First-principles data

Formula, Space group, Method, Remark, E_f [eV per atom]
NaBiO3, C2/m, LAK, doubtful: it includes the strain energy of another functional's geometry, -1.28